| Crystal | System | Theory | Remark | Change in adsorption energy from the clean surface (positive if weaker) [eV] |
|---|---|---|---|---|
| Ru(CH3NC(CH3)NCH2)(Me-amd)(CO)2 adsorbed on Ru(0001) precovered with 12.6 Si per nm² | 1.59 nm² cell, Me-amd: N,N'-dimethylacetamidinate | rev-vdW-DF2 | this method missed its lab check on clean surfaces; the surface itself rearranges; the layer rearranges into a higher form than its reference, and a lower one may exist; an adsorbed state may be short-lived; the layer has a lower arrangement that the search missed; the search may have missed a lower arrangement of the layer; the clean surface was searched harder than the layer; it binds differently on the clean surface | 1.67 |
| atomic O adsorbed on Rh(211) precovered with 1.7 (EtCp) per nm² | 1.78 nm² cell | optB88-vdW//rev-vdW-DF2 | the same calculation in rev-vdW-DF2 missed its lab check on clean surfaces; the clean surface's cell may differ in width | -0.19 |